DFT results

We ran rev-vdW-DF2 on one Ta atom on free-standing monolayer 1H-TaS2 with O in place of one S of the upper face (remark: not checked against measurements) and found that its energy barrier for penetration through the sheet from above, measured from the landing site is 2.53 eV and its E_a for penetration of the sheet from below, from the landing site is 2.69 eV.

We ran PBE0-D3(BJ)//ωB97X-D3(BJ) on the gas-phase ion-pair formation e⁻ + SnMeF2 → SnMeF⁺ + F⁻ + e⁻ (remark: not checked against measurements) and found that its thermochemical threshold E_th(0 K) is 8.89 eV.

When a full inhibitor layer of 1-hexyne (bound by BuCCH → C6H9* + ½ H2) on clean molybdenum (110) surface (inhibitor coverage 5.9 nm⁻² (molecules), 1.54 nm² cell) is calculated with optB88-vdW//r²SCAN+rVV10 (remark: r2SCAN+rVV10 missed its lab check on layers' densities and losses), the reaction energy per molecule, averaged over the layer is -3.05 eV and the reaction energy of putting back the most weakly held molecule is -2.06 eV.

We ran HSE06 on r²SCAN+rVV10 geometries on polar orthorhombic (Pca21) HfO2 with Al on 6.25% of the cation sites, Ti on 3.12% of the cation sites and compensating vacancies on 1.56% of the O sites (stress-free, one quasi-random Hf29Al2TiO63 cell, lowest unconstrained path found for polarization reversal in 32 formula units) (remark: the saddle is unconfirmed) and found that its theoretical band-gap energy (at the transition state) is 4.9 eV.

We ran rev-vdW-DF2//r²SCAN+rVV10 on the reaction [C2H3O2]* + Hf(OiPr)4 → OiPr* + [C2H3O2]Hf(OiPr)3 (Hf(OiPr)4 = tetraisopropoxohafnium) at a full inhibitor layer of acetic acid (bound by AcOH + OH* → C2H3O2* + H2O; 3.4 per nm²), less one molecule per cell, on amorphous SiO2 with 4.1 OH per nm² (1.45 nm² cell) (remark: not checked against measurements; one patch of a glass that a learned potential made; the slab has a lower form) and found that its reaction energy before product desorption, relative to the separated reactants is -1.45 eV and its reaction energy including product desorption, relative to the separated reactants is -0.31 eV.

When an Ag adatom on Al(111) (adsorbed without reacting with the surface) is calculated with RPBE (remark: the same calculation in r2SCAN+rVV10 missed its lab check), the energy released on adsorbing a free atom from vacuum (positive if exothermic) is 1.76 eV.

We ran LAK ΔSCF on r²SCAN geometries on an O atom (neighbours Ga at 1.90 Å (which has 4 O), Ga at 2.04 Å (5 O), Zn at 2.05 Å (4 O); 2.38 Å from the defect) at an O vacancy (charge +2; the missing O was bonded to 2 In, 1 Ga and 1 Zn; nearest metals In at 2.1 Å, Ga at 2.2 Å, Zn at 2.5 Å, Zn at 3.6 Å and In at 3.6 Å) in a-In–Ga–Zn–O with cation ratio In:Ga:Zn = 1:3:2 (remark: not checked against measurements; a learned potential made the glass; without the cell's charged background, about 0.2 eV higher per unit of positive charge) and found that its O 1s core-level binding energy shift relative to the O average in the defect-free film is 0.16 eV.

We ran HSE06-D3//r²SCAN+rVV10 on HCl adsorbed on AlN(10-10) whose surface Al and N atoms each bind a single F and a single H, respectively (1.08 intact molecules per nm²) (remark: not checked against measurements) and found that its ΔE_ads (negative means binding) is -0.44 eV.